Simulation summary

At the r2SCAN+U+rVV10 level, CrAgK2Cl6 in #164 shows a formation energy of -1.59 eV atom⁻¹.
According to r2SCAN+rVV10, MnPtTe3 in P-3m1 has a magnetic moment of 0.00 μ_B/atom.
According to r2SCAN meta-GGA, Al7NiVTi in #139 (no spin) has a shear modulus G of 97 GPa and an E of 233 GPa.
At the r2SCAN+rVV10 level, ZnLuCsO3 in #63 shows a density ρ of 7.53 g cm⁻³, an energy relative to competing phases of 83 meV per atom and an atomization energy per atom of 5.05 eV atom⁻¹.
According to r2SCAN+rVV10, Cu2BaTe2 in #62 has a formation energy of -0.87 eV atom⁻¹.
According to DFT (PBE), Gd3Si5 in #189 has a density ρ of 6.25 g cm⁻³, an atomization energy per atom of 4.92 eV atom⁻¹ and a density of states at the Fermi level of 0.49 per eV per atom.
At the r2SCAN meta-GGA level, Fe4ThLu in #216 shows a formation energy of 0.01 eV atom⁻¹.
According to r2SCAN+rVV10, AlFeCl6 in #146 has an atomic volume of 22.5 Å^3/atom.
According to DFT (PBE), D0a Cu3Ti has a formation energy of -0.10 eV atom⁻¹.
At the r2SCAN+rVV10 level, Ti5Se3S7 in Cm shows an atomic volume of 20.2 Å^3/atom.
At the r2SCAN meta-GGA level, Fe3MnTa2 in #194 shows a density ρ of 11.97 g cm⁻³, an energy relative to competing phases of 26 meV per atom, an atomization energy per atom of 5.60 eV atom⁻¹ and a density of states at the Fermi level of 0.76 per eV per atom.
According to DFT (PBE), NiFe2P6 in #58 has an atomic volume of 13.1 Å^3/atom.
According to r2SCAN+U, MoVFeO7 in #173 has a bulk modulus (K) of 23 GPa, a shear modulus G of 22 GPa and an E of 50 GPa.
According to HSE06 hybrid DFT, NaBC2O6 in C2 has a formation energy of -1.78 eV atom⁻¹.
According to r2SCAN meta-GGA, InMnHf2 in #225 has a maximum atomic magnetic moment μ_max of 3.91 μ_B, a magnetization of 0.00 T, an abs(P(EF)) of 0.0 % and an energy change from FM to the most stable non-FM ordering of -40 meV per magnetic atom.
At the HSE06 hybrid DFT level, Pt3S2Br2 in #71 shows a calculated band gap of 1.55 eV.